{"formula": "GaSb", "sg": "F-43m", "case": "in tension along [111], other stresses relaxed", "xc": "r2SCAN meta-GGA", "relative change in volume ΔV/V_0 under 1% tensile strain [%]": 0.6, "relative change in volume ΔV/V_0 under 2.5% tensile strain [%]": 1.7, "relative change in volume ΔV/V_0 under 5% tensile strain [%]": 3.5, "relative change in volume ΔV/V_0 under 7.5% tensile strain [%]": 5.3, "relative change in volume ΔV/V_0 under 10% tensile strain [%]": 7.3, "relative change in volume ΔV/V_0 under 12.5% tensile strain [%]": 9.5}
{"formula": "adsorbed CHOH on Ru(0001) with preadsorbed Cl at 5.9 atoms/nm²", "case": "simulation cell of 1.02 nm² in the surface plane", "xc": "r2SCAN+rVV10//rev-vdW-DF2", "remark": "the same calculation in rev-vdW-DF2 missed its lab check on clean surfaces; an adsorbed state may be short-lived", "E_form (ref. CH4(g), H2O(g), H2(g)) [eV]": 1.48, "change in adsorption energy relative to the clean surface (positive = weaker binding) [eV]": 0.29}
{"formula": "GaAs (gallium arsenide)", "case": "substitutional Zr on the Ga site (Zr_Ga), charge state q = 0, spin S = 1/2, defect density 1×10²⁰ cm⁻³", "xc": "r2SCAN + T-matrix and Boltzmann transport", "remark": "this method missed its lab check; leaves out scattering by the defect's spin or reorientation", "κ_ph at T = 200 K [W m⁻¹ K⁻¹]": 20.8, "κ_ph at T = 400 K [W m⁻¹ K⁻¹]": 13.0, "κ_ph at T = 600 K [W m⁻¹ K⁻¹]": 9.52}
{"formula": "SiCl4(ads) → SiCl3(ads) + Cl(ads) on C54 TiSi2(111) (Si termination, CH3CH(CH3)O precoverage 3.7 nm⁻²)", "case": "simulation cell of 1.36 nm² in the surface plane", "xc": "rev-vdW-DF2", "remark": "the surface itself rearranges; the barrier may be too low, as DFT didn't follow the whole path", "Si-Cl separation at the saddle point for the dissociating bond [Å]": 2.74, "modulus of the imaginary harmonic frequency of the transition structure on a rigid slab [cm⁻¹]": 106, "transition-state net Bader charge of the adsorbate [e]": -0.81, "ZPE correction to the forward barrier [eV]": -0.06}
{"formula": "W(110)-(2×1) with 0.5 ML of O in threefold hollow sites", "case": "Hf atom (in Cl3Hf; bonded to 3 Cl, and to 2 O of the surface) of reacted HfCl4 (split into Cl3Hf (on O and W) and Cl (on W)), surface coverage 0.88 nm⁻²", "xc": "RPBE ΔSCF on r2SCAN+rVV10 geometries", "remark": "not checked against measurements; other products may be lower; less sure for a transition metal in a compound", "XPS chemical shift of Hf 4f7/2 vs. Hf bonded to 4 Cl in HfCl4(g) (adsorbate-free surface work function added) [eV]": -2.67}
{"formula": "fluorinated β-Ga2O3 (010) surface with an F coverage of 11.6 nm⁻²", "case": "ligand transfer F* + SiH2Cl2 → Cl* + SiH2FCl, which hands Cl to a top Ga atom (originally bonded to 3 F and 2 O), lateral cell area of 1.37 nm²", "xc": "transition-state theory on r2SCAN+rVV10", "remark": "this method missed its lab check on barriers; a lower path may exist; the surface is metastable, as it has a lower form", "log10 of the first-order rate constant in s⁻¹ for reaction of the adsorbed reactant at 150 °C": 11.6, "log10 of the first-order rate constant in s⁻¹ for reaction of the adsorbed reactant at 250 °C": 11.8, "log10 of the first-order rate constant in s⁻¹ for reaction of the adsorbed reactant at 350 °C": 12.0}
{"formula": "shorted MIM capacitor with Ir(110) electrodes and a tetragonal (P42/nmc) HfO2(100) dielectric", "case": "8 cation planes, clamped to the polar-phase lattice, pseudocubic indexing, fourfold axis in-plane along the polar phase's long axis, fcc iridium electrodes lattice-matched to the film, ideally abrupt, monodomain", "xc": "RPBE on r2SCAN+rVV10 geometries", "remark": "not checked against measurements", "E(capacitor) − E(same capacitor, polar film) [meV per formula unit]": 44, "interfacial and field component of the energy relative to the capacitor with a polar film [J/m²]": -0.39}
{"formula": "RuO2", "sg": "P42/mnm", "case": "Ar trapped at a vacancy of Ru, Ar next to 6 O", "xc": "r2SCAN meta-GGA", "remark": "run without spin, though r2SCAN would give the crystal moments; rough, from a coarse k-mesh", "Ω_rel [Å^3]": 12.8}
{"formula": "GaN (gallium nitride)", "case": "Li–Sc complex (Li_Ga–Sc_Ga), charge -1, spin 1/2, about C1 symmetry, nucleus: Ga with 4 N at 1.93 to 1.95 Å, 1.94 Å from the atom with the most spin, the higher in isotropic coupling's size of 2 such", "xc": "DD-PBE0 on HSE06 geometries", "C_Q(⁶⁹Ga) [MHz]": 13.0, "net spin within the atom's Voronoi cell [electrons]": -0.005}
{"formula": "one Cr adatom on free-standing monolayer 1H-MoS2 with two S vacancies, one per face at the closest possible separation, under 2% biaxial tensile strain", "case": "adsorption geometry, 79-atom sheet under periodic boundary conditions", "xc": "r2SCAN+rVV10", "highest occupied eigenvalue aligned to the electrostatic vacuum potential on the atom's side [eV]": -5.43, "lowest unoccupied level relative to vacuum on the atom side [eV]": -4.76}
{"formula": "AlN (aluminum nitride)", "sg": "P63mc, #186", "case": "ordered alloy with C on 1 of 8 Al sites, wurtzite-derived Al7CN8 supercell, neutral, Cm, under [0001] uniaxial tension, remaining stresses fully relaxed", "xc": "r2SCAN meta-GGA", "remark": "the cell distorts with no load, and only one orientation of that was followed", "energy relative to the unstrained structure at 12.8% tensile strain [meV/atom]": 153.0, "energy relative to the unstrained structure at 13.1% tensile strain [meV/atom]": 158.7, "energy relative to the unstrained structure at 13.4% tensile strain [meV/atom]": 164.7, "energy relative to the unstrained structure at 13.8% tensile strain [meV/atom]": 170.6}
{"formula": "α-cristobalite SiO2(101) with 4.9 single silanols per nm²", "case": "band of the Si-O stretch of O bonded to Ga and Si (mixed with the Ga-O stretch of O bonded to Ga and Si; one mode per cell) at the reacting site before the step Ga-O-H* + HfCl4 → Ga-O-HfCl3* + HCl (earlier: GaMe3 binds at O-H and loses Me as CH4, then H2O replaces the grafted group's Me with OH, releasing CH4 (twice)), 1.6 nm² cell", "xc": "r2SCAN+rVV10", "remark": "not checked against measurements", "surface-normal component of the infrared intensity per cell [km/mol]": 89}
{"formula": "gold (111) surface, bare before adsorption, with 20.6 × 10¹⁴ Cl atoms/cm² adsorbed", "case": "lateral cell area of 0.87 nm²", "xc": "r2SCAN+rVV10", "remark": "a lower structure may exist; a rebuilt layer, which a real surface needn't reach; from a provisional projection", "average back-bond ICOHP to Au before surface modification (bonds that stay intact, surface Au that receives 1 added Cl) [eV]": -0.66, "⟨ICOHP⟩ of intact Au–Au backbonds, after modification, surface Au with 1 added Cl [eV]": -0.69}
{"formula": "gas-phase oxidative addition Rh(EtCp) + SiH2Cl2 → RhH(SiHCl2)(EtCp)", "xc": "r2SCAN-D4//ωB97X-D3(BJ)", "remark": "the same calculation in ωB97M-V missed its lab check on transition metals' reaction enthalpies; a species has a lower, rearranged form; an atom bridges the metal and another atom in the product", "Δ_rH(298 K) [kJ mol⁻¹]": -258.7}
{"formula": "bare wurtzite ZnO(10-10)", "case": "C atom (in C6H18N3Zr; bonded to 3 H and N; one of 6 alike) of the adsorbed product of the step Zr(NMe2)4 → Zr(NMe2)3* + NMe2*, coverage 0.75 per nm²", "xc": "HSE06 ΔSCF on r2SCAN+rVV10 geometries", "remark": "its lab check passed, but had no case like this; the product may have lower forms", "C 1s core ionization energy (relative to the vacuum level of the surface with no adsorbate, calibrated using one experimental peak) [eV]": 291.29}
{"formula": "bare Ir(111)", "case": "surface Ir atom (bonded to 9 Ir, and to Cl and W of the adsorbate; 0.1 Å above the adsorbate-free surface's top heavy atom) beside intact adsorbed WOCl4, coverage 0.98 per nm²", "xc": "RPBE ΔSCF on r2SCAN+rVV10 geometries", "remark": "its lab check passed, but had no case like this; partly dissociated, with a bond stretched by over 18%; at best metastable, as a reacted form is lower", "E_B(Ir 4f7/2) (E_F = 0, calibrated to one experimental line) [eV]": 60.58, "Ir 4f7/2 BE shift from the substrate signal [eV]": -0.22}
{"formula": "CoH(PF3)3 adsorbed on Co/Si-terminated CoSi2(110)", "xc": "rev-vdW-DF2", "d_Co–H of the adsorbed species [Å]": 1.58}
{"formula": "reaction of adsorbed MoI4 with adsorbed SiI3 to adsorbed MoI3 and adsorbed SiI4 on Si-terminated hexagonal MoSi2(10-11)", "xc": "RPBE//rev-vdW-DF2", "remark": "the surface itself rearranges; an adsorbate has partly split", "activation barrier from reactants adsorbed at infinite separation [eV]": 1.27}
{"formula": "amorphous In-Ga-Zn oxide (In:Ga:Zn = 5:1:6)", "case": "O atom (bonded to 3 In and 1 Zn; 2.90 Å from the defect) at interstitial H (charge -1; as a hydroxyl; nearest metals Zn at 2.3 Å, Zn at 2.6 Å, In at 2.7 Å, In at 2.9 Å and In at 2.9 Å)", "xc": "r2SCAN meta-GGA", "remark": "such values missed their lab check; a learned potential made the glass; it may ionize in a larger cell; metals trap two of the electrons, and in HSE06 such forms are almost never as stable as charge +1; includes a lasting rearrangement of the glass", "NQCC C_Q for ¹⁷O [MHz]": 3.41, "asymmetry η_Q of the quadrupole coupling tensor": 0.30}
{"formula": "gaseous CrO2(NMe2)2⁻", "case": "doublet, anion of: bis(dimethylamido)dioxochromium", "xc": "ωB97X-D3(BJ)", "Hirshfeld partial charge on chromium [e]": 0.62, "Hirshfeld charge per O atom [e]": -0.47, "Hirshfeld partial charge on each N(CH3)2 ligand [e]": -0.34, "Hirshfeld spin population on the Cr atom": 0.93, "Hirshfeld spin population per O atom": -0.01, "Hirshfeld spin on each dimethylamide ligand": 0.05}
{"formula": "anatase TiO2 with 1 In for Ti and 1 P for Ti in 16 formula units", "case": "lowest arrangement found, stress-free, space group Pm, the ideal anatase cell's axes a ≤ b", "xc": "DFT (PBEsol)", "remark": "not checked against measurements; includes local shifts around the defects", "polar displacement parallel to a averaged over titanium sites [Å]": 0.000, "average polar displacement of Ti along b [Å]": 0.012, "mean polar off-centring of titanium along the c axis [Å]": 0.007}
{"formula": "Si-Si scission by F⁻(aq) (Si model cluster: Si(OH)3-Si(SiH3)3)", "case": "extra explicit waters: 3, etchant: 1 M, mechanism: associative", "xc": "LC-ωPBE-D3(BJ)/SMD//B3LYP-D4", "remark": "this method missed its lab check", "ΔG‡ at 25 °C (maximum rise in G from the reactants or any prior minimum) [kJ mol⁻¹]": 51.3, "log10(k_Eyring/s⁻¹) per bond at 25 °C with 1 mol/L etchant": 3.8}
{"formula": "monoclinic zirconia", "case": "Sc–Ti complex (Sc_Zr–Ti_Zr), charge 0, spin 1/2, about C1 symmetry, nucleus: Ti with 7 O at 1.81 to 2.44 Å, part of the defect, 4.21 Å from the atom with the most spin", "xc": "HSE06 hybrid DFT", "remark": "transition-metal guests' couplings missed their lab check; a lower, rearranged state exists", "⁴⁷Ti principal hyperfine coupling constant (smallest in magnitude) [MHz]": 0.03, "⁴⁷Ti hyperfine matrix eigenvalue with the second-largest absolute value [MHz]": 0.05, "⁴⁷Ti hyperfine matrix eigenvalue with the largest absolute value [MHz]": -0.10, "a_iso^core(⁴⁷Ti) [MHz]": -0.05}
{"formula": "amorphous In-Zn oxide (In:Zn = 5:1)", "case": "Zn atom (bonded to 5 O at 1.93 to 2.36 Å), defect-free, quenched sample 3", "xc": "LAK on r2SCAN geometries", "remark": "such values missed their lab check; a learned potential made the glass", "⁶⁷Zn NMR quadrupolar coupling parameter C_Q [MHz]": 17.4}
{"formula": "amorphous GaZnO_x (Ga/Zn = 1/2)", "case": "Zn atom (bonded to 4 O; 3.23 Å from the defect) at an O vacancy (charge +2; the missing O was bonded to 4 Zn; nearest metals Zn at 2.4 Å, Zn at 2.5 Å, Zn at 2.7 Å, Zn at 2.8 Å and Zn at 3.2 Å)", "xc": "r2SCAN meta-GGA", "remark": "such values missed their lab check; a learned potential made the glass", "⁶⁷Zn NMR quadrupolar coupling parameter C_Q [MHz]": 18.8, "asymmetry η_Q of the quadrupole coupling tensor": 0.65}
{"formula": "C on O's site with added H near the interface of amorphous HfO2 on amorphous InGaZnO4", "case": "3.1 Å into the amorphous InGaZnO4 from interface 1", "xc": "HISS", "remark": "one site in one model; includes a wider rearrangement of the stack; its depth differs with its charge; the passivant doesn't stay bonded at the defect; not checked against measurements", "binding energy with respect to atomic H (positive = exothermic binding), q = +4 → +4 [eV]": 2.13, "binding energy with respect to atomic H (positive = exothermic binding), q = +3 → +3 [eV]": 2.94}
{"formula": "amorphous In-Zn oxide (In:Zn = 1:2)", "case": "O atom (neighbours Zn at 2.07 Å (which has 3 O), Zn at 2.07 Å (4 O), Zn at 2.11 Å (5 O), Zn at 2.13 Å (5 O), Zn at 2.32 Å (5 O); 2.67 Å from the defect) at an O vacancy (charge 0; the missing O was bonded to 4 Zn; nearest metals Zn at 1.4 Å, Zn at 1.6 Å, Zn at 1.7 Å, Zn at 2.3 Å and Zn at 3.1 Å)", "xc": "r2SCAN meta-GGA", "remark": "not checked against measurements; a learned potential made the glass; with the core hole its sign may differ", "O 1s binding energy shift without final-state effects, relative to the O average in the defect-free film [eV]": 0.17, "O 1s binding energy shift without final-state effects, relative to the same atom in the absence of the defect [eV]": 0.19}
{"formula": "a-In–Ga–Zn–O with cation ratio In:Ga:Zn = 3:1:1", "case": "hydroxyl's H at interstitial H (charge +1)", "xc": "r2SCAN meta-GGA", "remark": "such values missed their lab check, which had only other elements; a learned potential made the glass; some sites aren't minima in HSE06; some sites include a lasting rearrangement of the glass", "average absolute value of C_Q(²H) across 32 sites [MHz]": 0.243, "lowest absolute value of C_Q(²H) across 32 sites [MHz]": 0.141, "maximum magnitude of the ²H quadrupolar coupling constant C_Q over 32 sites [MHz]": 0.302, "site-to-site variation in the absolute ²H quadrupole coupling constant C_Q (1σ, 32 sites) [MHz]": 0.040, "mean magnitude of the ²H quadrupolar coupling constant C_Q over the 5 sites whose O is bonded to 2 In and 1 Zn [MHz]": 0.262, "magnitude of the ²H quadrupole coupling constant C_Q (e²qQ/h), mean of 13 sites whose O bonds to 3 In [MHz]": 0.239}
{"formula": "H3O⁺-promoted acid hydrolysis of the Si-Cl bond of the halogen-etched Si model cluster Si(SiH3)3-Cl in water", "case": "no extra explicit waters, [etchant] = 1 mol/L, direct path with no adduct formed", "xc": "r2SCAN-D4/SMD//B3LYP-D4", "remark": "this method missed its lab check; the change with temperature is unreliable; with so few waters the barrier may be far off", "log10(k_Eyring/s⁻¹) per bond at 80 °C with 1 mol/L etchant": -15.4, "log10(k_Eyring/s⁻¹) per bond at 160 °C with 1 mol/L etchant": -11.2}
{"formula": "reaction H2O* + Cl* → HCl* + OH* on Al-terminated D023-ZrAl3(110)", "xc": "rev-vdW-DF2", "remark": "not checked against measurements", "ΔE_rxn (species adsorbed separately) [eV]": 0.48}
{"formula": "amorphous InZnO_x (In/Zn = 1/5)", "case": "O atom (bonded to 1 In and 3 Zn; 3.94 Å from the defect) at an O vacancy holding one H (charge +1; as H on metal; the missing O was bonded to 1 In and 3 Zn; nearest metals Zn at 2.1 Å, Zn at 2.2 Å, Zn at 2.4 Å, In at 2.4 Å and Zn at 3.1 Å)", "xc": "HSE06 on r2SCAN geometries", "remark": "such values missed their lab check; a learned potential made the glass; the sign means little, as η is near 1", "NQCC C_Q for ¹⁷O [MHz]": 2.93}
{"formula": "gaseous NFBr", "case": "name: bromofluoronitrogen", "xc": "binary-encounter-Bethe (BEB) theory on G0W0 levels//ωB97X-D3(BJ)", "remark": "not checked against measurements", "electron impact energy at maximum σ_ion [eV]": 83}